Crystal, Symmetry, Method, Remark, Result
Pb3GeSe4, "C2/m, no. 12", r2SCAN+rVV10, -, theoretical electronic band gap 0.20 eV
Ca2PbO3, "P-3m1, no. 164", LDA, doubtful, conduction-band effective mass 1.07 m0